Simulation summary

Compound	Space group	Method	Result
RbCr4TiSe8	C2/m	r²SCAN	Rb 4p orbital occupancy per atom 6.0; centroid of the occupied Rb 4p PDOS (E_F = 0) -12.23 eV; Cr 3d orbital occupancy per atom 4.7; centroid of the occupied Cr 3d PDOS (E_F = 0) -2.90 eV; Ti 3d orbital occupancy per atom 2.7; centroid of the occupied Ti 3d PDOS (E_F = 0) -2.79 eV
T′-phase Eu2CuO4	-	r²SCAN+U	E_f -2.5 eV atom⁻¹